Calculated properties

Formula  System  Method  Remark  ¹⁷O quadrupolar coupling constant C_Q [MHz]
amorphous InGaZnO₄ cooled from the melt at 3 K/ps  O atom (bonded to 2 Ga and 1 Zn at 1.86 to 1.98 Å), pristine, quenched model 4  r2SCAN with semicore states  such values missed their lab check; a learned potential made the glass  5.09